First-principles data

At the r2SCAN+U+rVV10 level, V3O7 (Pmmn) (at 600 K) shows a median mean free path (MFP) of heat-conducting phonons of 15 nm, a median speed of heat-carrying phonons of 3.4 km/s and a median lifetime of heat-carrying phonons of 4.4 ps.

At the r2SCAN+U level, MgMo2O10P2 (P-1) (T = 300 K) shows a median mean free path (MFP) of heat-conducting phonons of 19 nm, a median speed of heat-carrying phonons of 3.5 km/s and a median lifetime of heat-carrying phonons of 5.7 ps.